DFT results

Within r²SCAN, an In atom (neighbours O at 2.04, 2.07, 2.09, 2.26 and 2.29 Å; nearest metal Ga at 3.09 Å; 2.31 Å from the defect) at an O vacancy (charge +2; the missing O was bonded to 2 In and 2 Ga; nearest metals Ga at 2.3 Å, In at 2.3 Å, Ga at 2.4 Å, In at 2.6 Å and Ga at 3.4 Å) in indium gallium oxide (amorphous, 3 In per 1 Ga) (remark: such values missed their lab check, which had only other elements; a learned potential made the glass; includes a lasting rearrangement of the glass) is found to have a ¹¹⁵In nuclear quadrupole coupling constant (C_Q) of -288 MHz and an EFG tensor asymmetry of 0.54.